Simulation summary

compound & case & functional & remark & average In-O bond length to the surface before the kick [Å] & indium–fluorine bond length to the surface before the kick [Å] & initial In-F bond length within the group [Å] & group Bader charge q_Bader before recoil [e] & pre-kick Bader charge of the kicked In [e] & pre-recoil average Bader net charge of the fluorine atoms bonded to it [e] \\
\hline
F-for-OH exchanged (3.4 nm⁻²) reconstructed amorphous InGaZnO4 with OH & recoil ejection of InF from the surface, outward-normal kick to the whole InF group, 4 In-O and 1 In-F bonds to the surface, In 1.99 Å below the highest atom, 1.16 nm² cell, 0 K & r2SCAN meta-GGA & a learned potential made the glass & 2.21 & 2.19 & 2.01 & 1.27 & 2.01 & -0.74 \\